LaRh₂Al₂ in No. 139
functional: r²SCAN
3p orbital population per Al atom (occupied states): 2.0
DOS-weighted average of E − EF over occupied Al 3p states: -2.90 eV

Ni₅B₂P in No. 140
functional: r²SCAN
3d orbital population per Ni atom (occupied states): 8.8
DOS-weighted average of E − EF over occupied Ni 3d states: -2.59 eV
2p orbital population per B atom (occupied states): 2.8
DOS-weighted average of E − EF over occupied B 2p states: -5.39 eV
3p orbital population per P atom (occupied states): 3.8
DOS-weighted average of E − EF over occupied P 3p states: -6.12 eV

Nb₂Ir₂SnSi in No. 6
functional: r²SCAN
4d orbital population per Nb atom (occupied states): 4.1
mean energy of the filled niobium 4d states measured from the valence band edge: -2.30 eV
5d orbital population per Ir atom (occupied states): 7.9
mean energy of the filled iridium 5d states measured from the valence band edge: -3.21 eV
5s orbital population per Sn atom (occupied states): 1.3
mean energy of the filled tin 5s states measured from the valence band edge: -7.89 eV

La₂MnPt₄Ge₃ in No. 115
functional: r²SCAN
5d orbital population per Pt atom (occupied states): 9.0
DOS-weighted average of E − EF over occupied Pt 5d states: -3.82 eV
4s orbital population per Ge atom (occupied states): 1.4
DOS-weighted average of E − EF over occupied Ge 4s states: -9.24 eV
4p orbital population per Ge atom (occupied states): 2.9
DOS-weighted average of E − EF over occupied Ge 4p states: -3.70 eV

Cs4CdGe2O7 in P-1
functional: r²SCAN
4p orbital population per Ge atom (occupied states): 1.0
mean energy of the filled germanium 4p states measured from the valence band edge: -3.63 eV
2p orbital population per O atom (occupied states): 5.2
mean energy of the filled oxygen 2p states measured from the valence band edge: -1.81 eV

Eu₅(BO₃)₃Cl in No. 20
functional: r²SCAN
5d orbital population per Eu atom (occupied states): 0.8
mean energy of the filled europium 5d states measured from the valence band edge: -6.55 eV
4f orbital population per Eu atom (occupied states): 6.9
mean energy of the filled europium 4f states measured from the valence band edge: -0.17 eV
2p orbital population per B atom (occupied states): 1.0
mean energy of the filled boron 2p states measured from the valence band edge: -8.09 eV

C₂₄H₃₆N₂O₆ in No. 2
functional: r²SCAN+rVV10
2p orbital population per C atom (occupied states): 2.8
mean energy of the filled carbon 2p states measured from the valence band edge: -4.65 eV
1s orbital population per H atom (occupied states): 0.6
mean energy of the filled hydrogen 1s states measured from the valence band edge: -5.69 eV
2p orbital population per O atom (occupied states): 4.9
mean energy of the filled oxygen 2p states measured from the valence band edge: -3.08 eV

Sc₆BiAs₂S₃ in No. 12
functional: r²SCAN
4s orbital population per As atom (occupied states): 1.6
DOS-weighted average of E − EF over occupied As 4s states: -11.54 eV
4p orbital population per As atom (occupied states): 4.1
DOS-weighted average of E − EF over occupied As 4p states: -3.40 eV
3p orbital population per S atom (occupied states): 4.8
DOS-weighted average of E − EF over occupied S 3p states: -5.38 eV

Pd₃As in No. 82
functional: r²SCAN
4d orbital population per Pd atom (occupied states): 9.2
DOS-weighted average of E − EF over occupied Pd 4d states: -2.90 eV
4s orbital population per As atom (occupied states): 1.6
DOS-weighted average of E − EF over occupied As 4s states: -12.21 eV
4p orbital population per As atom (occupied states): 3.4
DOS-weighted average of E − EF over occupied As 4p states: -5.13 eV

Mg5Ag4Zn2 in P-1
functional: r²SCAN
4d orbital population per Ag atom (occupied states): 9.9
DOS-weighted average of E − EF over occupied Ag 4d states: -5.50 eV
3d orbital population per Zn atom (occupied states): 10
DOS-weighted average of E − EF over occupied Zn 3d states: -7.75 eV

RbSnF₃ in No. 59
functional: r²SCAN+rVV10
4p orbital population per Rb atom (occupied states): 6.0
mean energy of the filled rubidium 4p states measured from the valence band edge: -8.70 eV
5s orbital population per Sn atom (occupied states): 1.6
mean energy of the filled tin 5s states measured from the valence band edge: -3.12 eV
5p orbital population per Sn atom (occupied states): 1.0
mean energy of the filled tin 5p states measured from the valence band edge: -2.66 eV

C14H14Sn in P-1
functional: r²SCAN+rVV10
5s orbital population per Sn atom (occupied states): 1.1
mean energy of the filled tin 5s states measured from the valence band edge: -7.25 eV
5p orbital population per Sn atom (occupied states): 1.9
mean energy of the filled tin 5p states measured from the valence band edge: -3.38 eV
2p orbital population per C atom (occupied states): 3.2
mean energy of the filled carbon 2p states measured from the valence band edge: -5.13 eV

Fr₂Tl₂Pb in No. 15
functional: r²SCAN
6s orbital population per Tl atom (occupied states): 1.6
DOS-weighted average of E − EF over occupied Tl 6s states: -6.01 eV
6p orbital population per Tl atom (occupied states): 1.8
DOS-weighted average of E − EF over occupied Tl 6p states: -2.22 eV
6s orbital population per Pb atom (occupied states): 1.7
DOS-weighted average of E − EF over occupied Pb 6s states: -8.06 eV

Ag₂AuIn in No. 119
functional: r²SCAN
4d orbital population per Ag atom (occupied states): 9.8
DOS-weighted average of E − EF over occupied Ag 4d states: -5.06 eV
5d orbital population per Au atom (occupied states): 9.7
DOS-weighted average of E − EF over occupied Au 5d states: -4.78 eV
5s orbital population per In atom (occupied states): 1.4
DOS-weighted average of E − EF over occupied In 5s states: -6.07 eV

CeNi₃ in No. 194
functional: r²SCAN
5d orbital population per Ce atom (occupied states): 2.8
DOS-weighted average of E − EF over occupied Ce 5d states: -2.92 eV
4f orbital population per Ce atom (occupied states): 1.1
DOS-weighted average of E − EF over occupied Ce 4f states: -1.22 eV
3d orbital population per Ni atom (occupied states): 8.8
DOS-weighted average of E − EF over occupied Ni 3d states: -2.07 eV

BaIrF6 in R-3
functional: r²SCAN
5p orbital population per Ba atom (occupied states): 6.0
mean energy of the filled barium 5p states measured from the valence band edge: -11.08 eV
5d orbital population per Ir atom (occupied states): 6.4
mean energy of the filled iridium 5d states measured from the valence band edge: -3.22 eV
2p orbital population per F atom (occupied states): 5.6
mean energy of the filled fluorine 2p states measured from the valence band edge: -4.47 eV